## amorphous HfO2 with 6.7 OH per 100 Å² of surface, reaction [C7H8N]* + HfCl4 → Cl* + [C7H8N]HfCl3 at a full inhibitor layer of p-toluidine (bound by toluidine + OH* → C7H8N* + H2O; 4.2 per nm²), 1.19 nm² supercell
optB88-vdW//r2SCAN+rVV10 results
remark: not checked against measurements; an unconfirmed saddle; one patch of a glass that a learned potential made
saddle-point energy relative to the isolated reactants: 0.68 eV
activation barrier from the adsorbed state: 1.22 eV

## clean W(110), reaction Ru(acac)3 → C15H20O6Ru* + H* (by C-H scission; Ru(acac)3 = tris(acetylacetonato)ruthenium), 1.48 nm² supercell
r2SCAN+rVV10 results
remark: this method missed its lab check on barriers; a lower path may exist; crowded by its periodic images
saddle-point energy relative to the isolated reactants: -5.78 eV